Computed values

## K₂LiO₄V in C2/m
r²SCAN shifted to the HSE06 gap results
refractive index n (λ → ∞): 1.75
high-frequency dielectric constant: 3.08
index of refraction n for 589 nm light: 1.79
birefringence Δn at long wavelengths: 0.019
birefringence Δn at 589 nm: 0.020
V-number: 33

## Cl₁₂Ge₅Mn in C2/m
r²SCAN+U+rVV10 shifted to the HSE06 gap results
refractive index n (λ → ∞): 2.16
high-frequency dielectric constant: 4.68
index of refraction n for 589 nm light: 2.25
birefringence Δn at long wavelengths: 0.108
birefringence Δn at 589 nm: 0.122
V-number: 18

## C₁₇H₁₁Cl₂CuN₃ in P-1
r²SCAN+rVV10 shifted to the HSE06 gap results
refractive index n (λ → ∞): 1.92
high-frequency dielectric constant: 3.69
index of refraction n for 589 nm light: 2.00
birefringence Δn at long wavelengths: 0.532
birefringence Δn at 589 nm: 0.615
V-number: 15

## tetragonal ErO₄P
r²SCAN shifted to the HSE06 gap results
refractive index n (λ → ∞): 1.73
high-frequency dielectric constant: 3.00
index of refraction n for 589 nm light: 1.75
birefringence Δn at long wavelengths: 0.070
birefringence Δn at 589 nm: 0.072
V-number: 76
measured: refractive index 1.676 (at 589 nm, in the basal plane)